Calculated properties

r²SCAN gives ordered Ge0.625Si0.375 (Cm, #8) a calculated band gap of 0.48 eV.

LDA predicts that Zr2SrPbO6 (Fm-3m, #225) has a calculated band gap of 2.98 eV.